Compound	Space group	Case	Method	Remark	Substitution energy [eV]
ordered AlP₀.₂As₀.₈	R3m	indium replacing aluminum (In(Al)) (site 1 of 5), 1 out of 15	PET-OMat-S (machine-learned potential)	-	0.64
TiSn2SSe5	P3m1	Cl substituting for Se (site 5 of 5), 1 in 20	WC	doubtful: it includes the strain energy of another functional's geometry	-0.75
Ag2Cu3Se4	P-43m	Li substituting for Ag (site 1 of 2), 1 in 8	MACE-MPA-0 (machine-learned potential)	-	-2.40
AgGeN₄Sc₂	P6̄m2	molybdenum replacing scandium (Mo(Sc)), 1 out of 8	DFT (PBEsol)	doubtful	1.67